DFT results

The (11-20) surface of Ru4Co3 (space group R-3m) (film 6.5 angstroms in thickness) was studied in r2SCAN meta-GGA, where its net magnetic moment equals 0.88 μB/atom.
The (11-20) surface of Ti2CO (space group R-3m) (film 9.0 angstroms in thickness) was studied in DFT (PBEsol), where its work function equals 3.28 eV.
Within DFT (PBEsol), SnSi3C2Ge2 (space group R3m) is found to have a density of states within about 0.4 eV of the Fermi level of 0.134 states/eV per atom.
A (0001)-oriented slab of MgTiO3 (magnesium titanate) (≈9 Å thick, Mg → Sr substitution at the outermost Mg sites) was studied in DFT (PBEsol), where its mean distance to the nearest neighbour equals 1.939 Å, its height between the outermost atoms equals 8.246 Å and its distance from a replaced site to the nearest atom of the rest of the film equals 2.323 Å.
The (11-20) surface of gamma-MoC (space group P-6m2) (8.8 Å film) was studied in PET-OMat-S (machine-learned potential), where its surface energy equals 3.44 J/m2.
Within r2SCAN meta-GGA, N(O) (next to 4 Zn) in CdZnO2 (space group P3m1) (substitution level 1/16) is found to have a net spin moment of the cell of 1 μB and a largest spin moment on one atom of 0.371 μB.
Within DFT (PBEsol), CdZnS2 (space group R3m) is found to have a volume of 21.9 Å³/atom.
Within DFT (PBEsol), the (010) surface of Ba2Sn (space group Pnma) (film 8.3 angstroms in thickness) is found to have a mean distance to the nearest neighbour of 3.378 Å, a distance between the film's outermost nuclei of 6.657 Å and a shortest distance between two atoms of 3.327 Å.
Within DFT (PBEsol), a (11-20)-oriented slab of Li (lithium metal) (≈8 Å thick, Li → Ag substitution at the outermost Li sites) is found to have a density of states within about 0.2 eV of the Fermi level of 0.338 states/eV per atom.
Neutral Va(Ta) in TaSi2 (tantalum disilicide) (space group P3_212) (supercell size: 27 atoms) was studied in r2SCAN meta-GGA, where its density of states within about 0.4 eV of the Fermi level equals 0.274 states/eV per atom.
The (110) surface of gamma-titanium aluminide (space group P4/mmm) (film 8.0 angstroms in thickness) was studied in DFT (PBE), where its density of states within about 0.2 eV of the Fermi level equals 1.111 states/eV per atom.
Sn4S5Te3 (space group Pm) was studied in PBE+D3(BJ), where its density of states within about 0.4 eV of the Fermi level equals 0.305 states/eV per atom.
Within DFT (PBEsol), Ge(In) in InGaO3 II (Ge doping level: 16.7%) is found to have a lattice constant a of 3.296 Å, a lattice constant c of 12.13 Å, a mean distance from the doped site to its 6 nearest neighbours of 1.974 Å and a change in volume per atom of -0.955 %.
Within BLYP, the (010) surface of ScAlN2 (space group Pna2_1) (film 13.7 angstroms in thickness) is found to have an ionization energy of 4.40 eV.
A neutral Al vacancy (next to 8 Al and 4 Ti) in Ti4Nb3Al9 (space group P4/mmm) (32-atom cell) was studied in DFT (PBEsol) (remark: doubtful: the average over energy may be far from the value at the Fermi level itself, and can even change the other way), where its density of states within about 0.4 eV of the Fermi level equals 0.656 states/eV per atom.
Within DFT (PBE), a sheet of C (space group Fmmm) (2 layers) is found to have a computed band gap of 0.00 eV. When C (graphene) is measured, the band gap is 0.0 eV (monolayer, large-area graphene, zero-gap).